DFT results

near-interface V_O, amorphous HfO2 on 1L WS2 (5.2 Å into the amorphous HfO2 from interface 1, at a site bonded to 4 Hf) was studied in r²SCAN+rVV10 (remark: one site in one model; shallow levels aren't counted; includes a wider rearrangement of the stack; a lower structure may be missing), where its thermodynamically stable charge state over the entire 1L-WS2 band gap equals 2 e.